{"formula": "wurtzite ZnO doped with La (4.17% of cation sites), charge-compensated by cation vacancies (2.08% of cation sites)", "case": "stress-free, one quasi-random Zn45La2O48 cell", "xc": "r2SCAN+rVV10", "remark": "not checked against measurements", "electromechanical coupling kt² [%]": 10.1}
{"formula": "wurtzite Al0.67Sc0.33N with 2.08% Mg and 2.08% Ti on the cation sublattice", "case": "stress-free, one quasi-random Al30Sc16TiMgN48 cell", "xc": "HSE06", "remark": "the same calculation in r2SCAN+rVV10 missed its lab check", "electromechanical coupling kt² [%]": 23.2}
{"formula": "wurtzite ZnO doped with Al (8.33% of cation sites), charge-compensated by cation vacancies (4.17% of cation sites)", "case": "stress-free, one quasi-random Zn42Al4O48 cell", "xc": "HSE06", "remark": "not checked against measurements", "electromechanical coupling kt² [%]": 7.9}
{"formula": "wurtzite Al0.67Sc0.33N containing 8.33 at.% yttrium relative to total cations", "case": "(0001) film at -3% biaxial strain, one quasi-random Al28Sc16Y4N48 cell", "xc": "r²SCAN", "remark": "the same calculation in r2SCAN+rVV10 missed its lab check", "electromechanical coupling kt² [%]": 8.9}
{"formula": "wurtzite Al0.75Sc0.25N containing 4.17 at.% boron relative to total cations", "case": "stress-free, one quasi-random Al34Sc12B2N48 cell", "xc": "HSE06", "remark": "the same calculation in r2SCAN+rVV10 missed its lab check", "electromechanical coupling kt² [%]": 15.8}
{"formula": "wurtzite AlN containing 4.17 at.% boron relative to total cations", "case": "(0001) film at -1% biaxial strain, one quasi-random Al46B2N48 cell", "xc": "r2SCAN+rVV10", "remark": "this method missed its lab check", "electromechanical coupling kt² [%]": 4.6}
{"formula": "wurtzite Al0.75Sc0.25N doped with Si (6.25% of cation sites), charge-compensated by cation vacancies (2.08% of cation sites)", "case": "(0001) film at +3% biaxial strain, one quasi-random Al32Sc12Si3N48 cell", "xc": "LDA", "remark": "the same calculation in r2SCAN+rVV10 missed its lab check; functionals disagree widely", "electromechanical coupling kt² [%]": 48.0}
{"formula": "wurtzite AlN containing 33.3 at.% scandium relative to total cations", "case": "(0001) film at +2% biaxial strain, one quasi-random Al32Sc16N48 cell", "xc": "r2SCAN+rVV10", "remark": "this method missed its lab check", "electromechanical coupling kt² [%]": 33.6}
{"formula": "wurtzite Al0.75Sc0.25N with Zn on 8.33% of the cation sites and Hf on 8.33% of the cation sites", "case": "stress-free, one quasi-random Al28Sc12Hf4Zn4N48 cell", "xc": "PBEsol", "remark": "the same calculation in r2SCAN+rVV10 missed its lab check", "electromechanical coupling kt² [%]": 24.0}
{"formula": "wurtzite AlN containing 16.7 at.% boron relative to total cations", "case": "(0001) film at -1% biaxial strain, one quasi-random Al40B8N48 cell", "xc": "LDA", "remark": "the same calculation in r2SCAN+rVV10 missed its lab check; functionals disagree widely", "electromechanical coupling kt² [%]": 3.4}
{"formula": "wurtzite AlN with 8.33% Zn and 8.33% Sn on the cation sublattice", "case": "stress-free, one quasi-random Al40Zn4Sn4N48 cell", "xc": "LDA", "remark": "the same calculation in r2SCAN+rVV10 missed its lab check", "electromechanical coupling kt² [%]": 8.0}
{"formula": "wurtzite AlN with 4.17% Ca and 4.17% Sn on the cation sublattice", "case": "stress-free, one quasi-random Al44Ca2Sn2N48 cell", "xc": "HSE06", "remark": "the same calculation in r2SCAN+rVV10 missed its lab check", "electromechanical coupling kt² [%]": 7.6}